DFT results

clean Al(111), ordered monolayer of the sulfonic acid C12H26O3S (R-SO3H → RSO3* + ½ H2, R = dodecyl), surface density 3.63 molecules per nm², 1 in each cell by optB88-vdW on rev-vdW-DF2 geometries (remark: not checked against measurements; noisy by about 0.05 eV) -> work function of the uncoated surface 4.23 eV